Calculated properties

aniline adsorbed on hydroxylated monoclinic ZrO2(-111), with 2.3 terminal OH, 2.3 bridging OH and 2.3 H2O per nm², molecularly adsorbed at 0.75 per nm² by r2SCAN+rVV10 → shortest bond length between an N atom of the adsorbate and an Zr atom of the surface 2.49 angstrom, shortest hydrogen bond donated by the adsorbate's N-H group, H···O distance 2.15 angstrom, largest change in C–N bond distance upon adsorption 0.030 angstrom, largest change in N–H bond distance upon adsorption 0.011 angstrom